First-principles data

Ba4PdAs2 (space group Cc); AMSET without the carriers' screening of phonons (r2SCAN's bands fitted to HSE06's, with spin-orbit coupling); ratio of POP to total scattering rate for electrons in the pristine crystal at T = 600 K: 97 %; thermoelectric power factor (PF) anisotropy ratio, best/worst axis, with electron doping optimised for the best axis (AMSET, T = 600 K): 2.6; (S²σ)_max along the best-performing axis (n-type, T = 600 K, AMSET): 8.1 μW/(cm K²); σ (AMSET, ne = 10¹⁹ cm⁻³, T = 600 K): 7 S/cm; AMSET carrier mobility at an n-type doping level of 10¹⁹ cm⁻³ and T = 600 K: 4 cm²/Vs
Pb7Bi4Se13 (space group No. 12); AMSET without the carriers' screening of phonons (r2SCAN's bands fitted to HSE06's, with spin-orbit coupling); ratio of POP to total scattering rate for electrons in the pristine crystal at T = 600 K: 93 %; (S²σ)_max along the best-performing axis (n-type, T = 600 K, AMSET): 6.4 μW/(cm K²); σ (AMSET, ne = 10¹⁹ cm⁻³, T = 600 K): 103 S/cm; AMSET carrier mobility at an n-type doping level of 10¹⁹ cm⁻³ and T = 600 K: 64 cm²/Vs
Ag2ZnSiTe4 (space group I-4), temperature: 600, bands: hse06, carriers: electrons, doping: 19; AMSET without the carriers' screening of phonons (r2SCAN's bands fitted to HSE06's, with spin-orbit coupling); ratio of POP to total scattering rate for electrons in the pristine crystal at T = 600 K: 84 %; polar optical phonon scattering rate of electrons in the pure crystal at 600 K: 40.2 per ps; σ (AMSET, ne = 10¹⁹ cm⁻³, T = 600 K): 137 S/cm; S (AMSET, ne = 10¹⁹ cm⁻³, T = 600 K): -253 uV/K
ordered Mg0.2Cd0.8Te (space group No. 119); AMSET without the carriers' screening of phonons (r2SCAN's bands fitted to HSE06's, with spin-orbit coupling); ratio of POP to total scattering rate for electrons in the pristine crystal at T = 600 K: 96 %; thermoelectric power factor (PF) anisotropy ratio, best/worst axis, with electron doping optimised for the best axis (AMSET, T = 600 K): 1.0; (S²σ)_max along the best-performing axis (n-type, T = 600 K, AMSET): 4.3 μW/(cm K²); σ (AMSET, ne = 10¹⁹ cm⁻³, T = 600 K): 199 S/cm; AMSET carrier mobility at an n-type doping level of 10¹⁹ cm⁻³ and T = 600 K: 124 cm²/Vs
Pb5Bi4Sn2Te13 (space group No. 2), temperature: 600, bands: hse06, carriers: electrons, doping: 19; AMSET without the carriers' screening of phonons (r2SCAN's bands fitted to HSE06's, with spin-orbit coupling); ratio of POP to total scattering rate for electrons in the pristine crystal at T = 600 K: 92 %; polar optical phonon scattering rate of electrons in the pure crystal at 600 K: 94.6 per ps; S (AMSET, ne = 10¹⁹ cm⁻³, T = 600 K): -275 uV/K
alpha-tin(II) selenide; AMSET without the carriers' screening of phonons (r2SCAN's bands fitted to HSE06's, with spin-orbit coupling); ratio of POP to total scattering rate for electrons in the pristine crystal at T = 600 K: 96 %; (S²σ)_max along the best-performing axis (n-type, T = 600 K, AMSET): 60.1 μW/(cm K²); σ (AMSET, ne = 10¹⁹ cm⁻³, T = 600 K): 139 S/cm; AMSET carrier mobility at an n-type doping level of 10¹⁹ cm⁻³ and T = 600 K: 87 cm²/Vs